First-principles data

When the 180° domain wall on (31-40) in wurtzite ZnO (an IDB* with a kink every 3½ cells, whose step moves those kinks, at +2% biaxial strain across the polar axis) is calculated with r²SCAN+rVV10, the d_mean(Zn) inside a domain is 1.981 angstrom, the l_av(Zn), domain wall is 1.982 angstrom and the mean bond length of Zn at the moving wall's transition state is 1.987 angstrom.